First-principles data

bilayer of GaSe-type Ga2SSe (Se-Ga-Ga-S from the bottom) on GaS with its upper layer shifted 5/6 of the cell's long diagonal from AbbA AbbA stacking, sites lettered from the bottom, anions in capitals, strained to a common lattice, AbbA BccB is at 1/3; r²SCAN+rVV10 (remark: not checked against measurements); ΔE vs. AbbA BccB stacking: 36.72 meV per unit cell; vdW gap d$_{vdW}$ (atomic plane to atomic plane): 3.614 Å; potential step ΔV (upper minus lower vacuum): -222.7 mV
bilayer of GaSe-type GaInTe2 (Te-Ga-In-Te from the bottom) on GaSe-type GaInTe2 (Te-In-Ga-Te from the bottom) midway between AbbA BccB and AbbA CaaC stacking, stacking written from the bottom layer up, anion sites capitalized; rev-vdW-DF2 (remark: not checked against measurements; sensitive to the choice of valence shells); ΔE vs. AbbA BccB stacking: 23.67 meV per unit cell; vdW gap d$_{vdW}$ (atomic plane to atomic plane): 3.491 Å